DFT results

YHI [R-3m] / r²SCAN+rVV10 / volume: 23.2 Å^3/atom
C14 YOs<sub>2</sub> [P6<sub>3</sub>/mmc, No. 194] / DFT-r2SCAN / volume: 17.9 Å^3/atom
Ca2HgAs2 [Cmc21] / r²SCAN+rVV10 / volume: 24.9 Å^3/atom
Rb<sub>2</sub>AuP [Cmcm, No. 63] / r²SCAN+rVV10 / volume: 30.2 Å^3/atom
RaBa<sub>3</sub>N [Pmma, No. 51], treated as non-magnetic / DFT-r2SCAN / volume: 53.3 Å^3/atom
Rb<sub>2</sub>BeF<sub>6</sub> [Fm-3m, No. 225] / DFT-r2SCAN / volume: 16.2 Å^3/atom
Sr2MgWO6 [Fm-3m] / r²SCAN+rVV10 / volume: 12.3 Å^3/atom
BiInSe<sub>2</sub>I [R3m, No. 160] / r²SCAN+rVV10 / volume: 32.6 Å^3/atom